Simulation summary

Task: estimate the r2SCAN ΔSCF on r2SCAN+rVV10 geometries result for a surface Al atom (bonded to 9 Al, and to Pt of the adsorbate; level with the adsorbate-free surface's top heavy atom) beside reacted Pt(MeCp)Me3 (split into C3H9Pt (on Al) and C6H7 (on Al)) on bare Al(111) surface (coverage 0.91 × 10¹⁴ cm⁻²) (remark: its lab check passed, but had no case like this; other products may be lower).
Answer: binding energy of the Al 2p3/2 photoemission line (zero at the Fermi level, calibrated using one measured line) 72.70 eV, Al 2p3/2 binding energy shift relative to the substrate peak 0.05 eV, Al 2p3/2 CLS in the initial-state approximation, relative to the substrate peak 0.03 eV and Al 2p3/2 core-level shift from the substrate line (final-state part only) 0.02 eV

Q: What does HSE06 ΔSCF on r2SCAN+rVV10 geometries give for an Al atom (in C2H6AlO; bonded to O and C, and to 2 O of the surface) of the adsorbed product of the step O-AlEt2* + H2O → O-AlEt(OH)* + C2H6 (earlier: AlEt3 monomer binds at O-H and loses Et as C2H6) on amorphous InGaZnO4 with 6.9 OH groups/nm² (coverage 0.86 × 10¹⁴ cm⁻²) (remark: its lab check passed, but had no case like this; one small patch, and a learned potential made the glass; the surface is metastable, as it has a lower form; its calibration, in a metal, may not carry over; the product may have lower forms)?
A: The EB(Al 2p3/2) (adsorbate-free surface E_vac = 0, calibrated to one experimental line) is 77.78 eV.

Q: What does HSE06 ΔSCF on r2SCAN+rVV10 geometries give for an Al atom (in C2H6Al; bonded to 2 C, and to 2 Ge of the surface) of the adsorbed product of the step AlMe3 → AlMe2* + Me* on bare Ge(100), with buckled dimers (p(2×2)) (coverage 0.78 per nm²) (remark: its lab check passed, but had no case like this; its calibration, in a metal, may not carry over; the product may have lower forms)?
A: The EB(Al 2p3/2) (adsorbate-free surface E_vac = 0, calibrated to one experimental line) is 77.17 eV.

Task: estimate the HSE06 ΔSCF on r2SCAN+rVV10 geometries result for a surface Al atom (bonded to 3 N, and to N of the adsorbate; 0.1 Å above the adsorbate-free surface's top heavy atom) beside intact adsorbed SiMe3(NHSiMe3) on pristine AlN (10-10) facet (coverage 0.59 × 10¹⁴ cm⁻²) (remark: its lab check passed, but had no case like this; its calibration, in a metal, may not carry over; at best metastable, as a reacted form is lower).
Answer: EB(Al 2p3/2) (adsorbate-free surface E_vac = 0, calibrated to one experimental line) 77.86 eV

Q: What does PBEsol ΔSCF on r2SCAN+rVV10 geometries give for an Al atom (in C2H6Al; bonded to 2 C, and to 2 O of the surface) of reacted AlMe3 (split into C2H6Al (on Ga and O) and CH3 (on Ga)) on bare (010)-oriented β-Ga2O3 surface (coverage 0.73 × 10¹⁴ cm⁻²) (remark: its lab check passed, but had no case like this; the surface is metastable, as it has a lower form; its calibration, in a metal, may not carry over; other products may be lower)?
A: The EB(Al 2p3/2) (adsorbate-free surface E_vac = 0, calibrated to one experimental line) is 79.94 eV.

Q: What does RPBE ΔSCF on r2SCAN+rVV10 geometries give for a surface Al atom (bonded to 6 Ni and 4 Al, and to Mg of the adsorbate; 0.1 Å below the adsorbate-free surface's top heavy atom) beside adsorbed MgCp2 (with a ligand detached from its metal) on pristine NiAl (110) facet (coverage 1.08 × 10¹⁴ cm⁻²) (remark: its lab check passed, but had no case like this; partly dissociated, with a bond stretched by over 18%; its calibration, in a metal, may not carry over)?
A: The binding energy of the Al 2p3/2 photoemission line (zero at the Fermi level, calibrated using one measured line) is 72.36 eV.

Q: What does PBEsol ΔSCF on r2SCAN+rVV10 geometries give for an Al atom (bonded to 3 Cl, and to O of the surface) of intact adsorbed AlCl3 on fluorinated monoclinic HfO2(001), with 7.6 bridging F per nm² (coverage 0.95 per nm²) (remark: its lab check passed, but had no case like this; one of several forms of this termination; the surface is metastable, as it has a lower form; its calibration, in a metal, may not carry over)?
A: The EB(Al 2p3/2) (adsorbate-free surface E_vac = 0, calibrated to one experimental line) is 80.48 eV.

Q: What does HSE06 ΔSCF on r2SCAN+rVV10 geometries give for a surface Al atom (bonded to 4 O; 3.0 Å below the adsorbate-free surface's top heavy atom) beside reacted Zr(NEtMe)4 (turned into C12H33N4Zr (with H from the slab, on O)) on amorphous Al2O3 with 7.2 OH per nm² (coverage 0.45 per nm²) (remark: its lab check passed, but had no case like this; one small patch, and a learned potential made the glass; the surface is metastable, as it has a lower form; its calibration, in a metal, may not carry over; other products may be lower)?
A: The EB(Al 2p3/2) (adsorbate-free surface E_vac = 0, calibrated to one experimental line) is 79.25 eV.